[r2SCAN+rVV10] MnRhBi₂Sb (manganese rhodium bismuth antimonide) (space group Cmmm): net spin moment = 0.00 μ_B/atom
[r²SCAN] BaMg(CO3)2 (space group R-3c): net spin moment = 0.00 μ_B/atom
[r²SCAN] neodymium aluminate perovskite (space group R3̄c) (remark: 4f moments left out): net spin moment = 0.00 μ_B/atom
[HSE06] AlMg₂AsN₄ (space group Pmn2₁): net spin moment = 0.00 μ_B/atom
[r2SCAN+rVV10] calcium amide (space group P2₁/c): net spin moment = 0.00 μ_B/atom
[r²SCAN] thenardite (Na2SO4) (space group Fddd): net spin moment = 0.00 μ_B/atom
[r2SCAN+U] Ni2NbBO6 (space group Pnma): net spin moment = 0.00 μ_B/atom
[r²SCAN] Y3Pt2Zn3 (space group Cmcm): net spin moment = 0.00 μ_B/atom